Calculated properties

Within hybrid DFT (HSE06), a defect pair of a Ge dopant on a Zr site and a Hf dopant on a Zr site in monoclinic ZrO2 (charge -1, spin 1/2, about C1 symmetry, nucleus: Zr with 7 O at 2.04 to 2.28 Å, 3.65 Å from the atom with the most spin) (remark: this charge is never the stable one) is found to have a quadrupole interaction constant eQV_zz/h for zirconium-91 of -21.6 MHz, an EFG asymmetry parameter η of 0.36, a N↑ − N↓ in the atom's Voronoi cell of 0.011 electrons, a s-projected spin magnetization within the atom's PAW sphere of 0.002 electrons, a l = 1 component of the spin population in the atom's PAW sphere of 0.001 electrons and a Nd↑ − Nd↓ in the atom's PAW sphere of 0.009 electrons.